First-principles data

Formula, Method, Remark, Schottky barrier Φn [eV], Schottky barrier Φp [eV]
"Pt(110)/Mg2NF(101) interface, lattice match 3", r2SCAN+rVV10 with HSE06 band edges, this method failed a lab check: a barrier's change between two metals on one substrate, 2.33, 1.35
P42/mnm MoO2(100) on C2/c SrSiO3(10-1), r2SCAN+rVV10 with HSE06 band edges, this method failed a lab check: a barrier's change between two metals on one substrate, 2.57, 3.89